Calculated properties

Si (silicon), interstitial Fe atom next to a substitutional B atom (Fe_i–B_Si), charge +1, spin 2, about Cs symmetry, nucleus: Si with 1 B at 2.17 Å, 3 Si at 2.37 to 2.47 Å and 1 Fe at 2.54 Å, 2.54 Å from the atom with the most spin, mean of 2 alike
functional: HSE06
Voronoi spin population of the atom: 0.044 electrons
integrated s spin density inside the atomic PAW sphere: 0.002 electrons
spin-up minus spin-down p occupation in the atom's PAW sphere: 0.018 electrons
d-orbital spin population in the atom's PAW sphere: 0.002 electrons